| compound | theory | electron barrier from the lower sheet into the upper [eV] |
|---|---|---|
| SiH/WSe2 bilayer | r²SCAN+rVV10 with HSE06 band edges | 0.891 |